Calculated properties

[PET-OMat-S (machine-learned potential)] Pd3In (space group Pmmn): arithmetic mean of the Voigt and Reuss shear moduli = 35.87 GPa, E_Hill = 99.12 GPa, Voigt-Reuss-Hill Poisson ratio ν_VRH = 0.382, polycrystalline longitudinal sound velocity = 4.138 km s⁻¹, isotropic aggregate VS = 1.811 km s⁻¹, θD from elastic constants = 239.3 K
[MACE-MPA-0 (machine-learned potential)] Cd2Hg2ZnSe2S3 (space group Cm, No. 8): arithmetic mean of the Voigt and Reuss shear moduli = 15.34 GPa, E_Hill = 41.49 GPa, frequency of the highest optical mode at Γ in the computed cell = 267.4 cm^-1, enthalpy of mixing ΔH_mix from the Cm end members Cd2Hg2ZnS5 and Cd2Hg2ZnSe5 = 0.306 meV per atom, Voigt-Reuss-Hill Poisson ratio ν_VRH = 0.352, polycrystalline longitudinal sound velocity = 3.382 km s⁻¹
[SevenNet-0 (machine-learned potential)] BaReF6 (space group R-3m, No. 166): arithmetic mean of the Voigt and Reuss shear moduli = 11.07 GPa, E_Hill = 30.85 GPa, C11 = 59.33 GPa, C12 = 44.41 GPa, C13 = 36.81 GPa, C33 = 81.10 GPa
[PET-OMAD-S (machine-learned potential)] SrAg4 (space group I4/mmm, No. 139): arithmetic mean of the Voigt and Reuss shear moduli = 11.50 GPa, E_Hill = 32.38 GPa, C11 = 60.51 GPa, C12 = 50.81 GPa, C13 = 61.79 GPa, C33 = 96.47 GPa
[PET-OMat-S (machine-learned potential)] potassium manganese trichloride (KMnCl3) (space group P4/mbm, No. 127) (remark: not the ground state): arithmetic mean of the Voigt and Reuss shear moduli = 14.48 GPa, E_Hill = 37.78 GPa, C11 = 46.47 GPa, C12 = 20.38 GPa, C13 = 25.95 GPa, C33 = 55.28 GPa
[PET-OMat-S (machine-learned potential)] FeRhNi2 (space group I4/mmm, No. 139): arithmetic mean of the Voigt and Reuss shear moduli = 81.53 GPa, E_Hill = 209.3 GPa, C11 = 216.3 GPa, C12 = 144.6 GPa, C13 = 123.3 GPa, C33 = 234.9 GPa
[PET-OMat-S (machine-learned potential)] Ca3Zn2Ga (space group P4/mmm): arithmetic mean of the Voigt and Reuss shear moduli = 23.26 GPa, E_Hill = 56.61 GPa, C11 = 53.57 GPa, C12 = 24.92 GPa, C13 = 21.95 GPa, C33 = 55.26 GPa
[MACE-MPA-0 (machine-learned potential)] BaEuTi2O5 (space group I4mm, No. 107): arithmetic mean of the Voigt and Reuss shear moduli = 64.98 GPa, E_Hill = 165.7 GPa, frequency of the highest optical mode at Γ in the computed cell = 551.7 cm^-1, enthalpy of mixing ΔH_mix from the P4/mmm end members Ba2Ti2O5 and Eu2Ti2O5 = 22.55 meV per atom, Voigt-Reuss-Hill Poisson ratio ν_VRH = 0.275, polycrystalline longitudinal sound velocity = 5.866 km s⁻¹
[Stillinger-Weber (force field)] CdHg3Se3S (space group R3m, No. 160): arithmetic mean of the Voigt and Reuss shear moduli = 23.00 GPa, E_Hill = 60.60 GPa, frequency of the highest optical mode at Γ in the computed cell = 335.0 cm^-1, enthalpy of mixing ΔH_mix from the P-43m end members CdHg3Se4 and CdHg3S4 = 2.783 meV per atom, Voigt-Reuss-Hill Poisson ratio ν_VRH = 0.317, polycrystalline longitudinal sound velocity = 3.388 km s⁻¹
[PET-OMAD-S (machine-learned potential)] WRh (space group P4/mmm, No. 123): arithmetic mean of the Voigt and Reuss shear moduli = 140.9 GPa, E_Hill = 360.7 GPa, C11 = 557.7 GPa, C12 = 86.97 GPa, C13 = 173.8 GPa, C33 = 478.4 GPa
[HSE06] CsRbH2Br4 (space group I422, No. 97): arithmetic mean of the Voigt and Reuss shear moduli = 4.56 GPa, E_Hill = 11.84 GPa, C11 = 16.09 GPa, C12 = 10.02 GPa, C13 = 5.67 GPa, C33 = 14.11 GPa
[PET-OMat-S (machine-learned potential)] Pt6Ni2Al (space group C2/m, No. 12): arithmetic mean of the Voigt and Reuss shear moduli = 72.03 GPa, E_Hill = 194.5 GPa, Voigt-Reuss-Hill Poisson ratio ν_VRH = 0.350, polycrystalline longitudinal sound velocity = 4.297 km s⁻¹, isotropic aggregate VS = 2.064 km s⁻¹, θD from elastic constants = 284.3 K
[PET-OMat-S (machine-learned potential)] NiAu2Sb6 (space group P-31m): arithmetic mean of the Voigt and Reuss shear moduli = 27.66 GPa, E_Hill = 73.63 GPa, C11 = 112.7 GPa, C12 = 54.17 GPa, C13 = 59.58 GPa, C33 = 85.44 GPa
[SevenNet-0 (machine-learned potential)] Sc3SeS2 (space group Immm, No. 71): arithmetic mean of the Voigt and Reuss shear moduli = 28.85 GPa, E_Hill = 77.97 GPa, Voigt-Reuss-Hill Poisson ratio ν_VRH = 0.351, polycrystalline longitudinal sound velocity = 5.539 km s⁻¹, isotropic aggregate VS = 2.654 km s⁻¹, θD from elastic constants = 334.3 K
[SevenNet-0 (machine-learned potential)] Cu7Ag (space group P-6m2, No. 187): arithmetic mean of the Voigt and Reuss shear moduli = 38.37 GPa, E_Hill = 105.2 GPa, frequency of the highest optical mode at Γ in the computed cell = 232.0 cm^-1, mixing enthalpy (reference states: Ag and Cu, both in space group P63/mmc) = 54.06 meV per atom, Voigt-Reuss-Hill Poisson ratio ν_VRH = 0.371, polycrystalline longitudinal sound velocity = 4.534 km s⁻¹
[MACE-MPA-0 (machine-learned potential)] W2Ru2CuNi3 (space group Fmmm, No. 69): arithmetic mean of the Voigt and Reuss shear moduli = 107.0 GPa, E_Hill = 281.9 GPa, frequency of the highest optical mode at Γ in the computed cell = 253.7 cm^-1, enthalpy of mixing ΔH_mix from the P4/mmm end members WRuNi2 and WRuCu2 = 9.432 meV per atom, Voigt-Reuss-Hill Poisson ratio ν_VRH = 0.317, polycrystalline longitudinal sound velocity = 5.539 km s⁻¹
[SevenNet-l3i5 (machine-learned potential)] Ta8In2SnPbC4 (space group Imm2): arithmetic mean of the Voigt and Reuss shear moduli = 45.14 GPa, E_Hill = 123.6 GPa, frequency of the highest optical mode at Γ in the computed cell = 567.2 cm^-1, enthalpy of mixing ΔH_mix from the P-6m2 end members Ta4InSnC2 and Ta4InPbC2 = -0.720 meV per atom, Voigt-Reuss-Hill Poisson ratio ν_VRH = 0.369, polycrystalline longitudinal sound velocity = 4.052 km s⁻¹
[PET-OMAD-S (machine-learned potential)] Ga3Al3Sb2PAs3 (space group Cm): arithmetic mean of the Voigt and Reuss shear moduli = 34.94 GPa, E_Hill = 88.16 GPa, frequency of the highest optical mode at Γ in the computed cell = 368.2 cm^-1, enthalpy of mixing ΔH_mix from the R3m end members GaAlPAs and GaAlSbAs = 0.086 meV per atom, Voigt-Reuss-Hill Poisson ratio ν_VRH = 0.262, Vickers hardness HV from an empirical formula = 5.276 GPa
[PBEsol] BaCa3Pd (space group P63/mmc): arithmetic mean of the Voigt and Reuss shear moduli = 9.34 GPa, E_Hill = 23.58 GPa, C11 = 27.90 GPa, C12 = 11.70 GPa, C13 = 9.35 GPa, C33 = 32.28 GPa
[SevenNet-l3i5+D3(BJ) (machine-learned potential)] Y4HfZr2O12 (space group P-1, No. 2): arithmetic mean of the Voigt and Reuss shear moduli = 74.76 GPa, E_Hill = 194.3 GPa, frequency of the highest optical mode at Γ in the computed cell = 711.0 cm^-1, enthalpy of mixing ΔH_mix from the P-1 end members Y4Zr3O12 and Y4Hf3O12 = -4.030 meV per atom, Voigt-Reuss-Hill Poisson ratio ν_VRH = 0.300, polycrystalline longitudinal sound velocity = 6.623 km s⁻¹
[PBEsol] HgZn2O3 (space group Fdd2, No. 43): arithmetic mean of the Voigt and Reuss shear moduli = 23.54 GPa, E_Hill = 66.39 GPa, Voigt-Reuss-Hill Poisson ratio ν_VRH = 0.410
[PET-OMAD-S+D3(BJ) (machine-learned potential)] Mg2ZnHgTe4 (space group Pm, No. 6): arithmetic mean of the Voigt and Reuss shear moduli = 12.29 GPa, E_Hill = 33.65 GPa, frequency of the highest optical mode at Γ in the computed cell = 280.7 cm^-1, enthalpy of mixing ΔH_mix from the Pmn21 end members MgHgTe2 and MgZnTe2 = 1.670 meV per atom, Voigt-Reuss-Hill Poisson ratio ν_VRH = 0.369, polycrystalline longitudinal sound velocity = 3.278 km s⁻¹
[SevenNet-l3i5 (machine-learned potential)] MgYCoCu3 (space group R3m, No. 160): arithmetic mean of the Voigt and Reuss shear moduli = 41.59 GPa, E_Hill = 111.1 GPa, frequency of the highest optical mode at Γ in the computed cell = 282.4 cm^-1, enthalpy of mixing ΔH_mix from the F-43m end members MgYCu4 and MgYCo4 = 18.33 meV per atom, Voigt-Reuss-Hill Poisson ratio ν_VRH = 0.335, polycrystalline longitudinal sound velocity = 5.054 km s⁻¹
[PET-MAD-S 1.6 (machine-learned potential)] Ta3Nb3W4Mo4 (space group Cmmm, No. 65): arithmetic mean of the Voigt and Reuss shear moduli = 77.28 GPa, E_Hill = 201.2 GPa, frequency of the highest optical mode at Γ in the computed cell = 215.9 cm^-1, enthalpy of mixing ΔH_mix from the Fmmm end members Ta3W2Mo2 and Nb3W2Mo2 = -2.084 meV per atom, Voigt-Reuss-Hill Poisson ratio ν_VRH = 0.302, polycrystalline longitudinal sound velocity = 4.448 km s⁻¹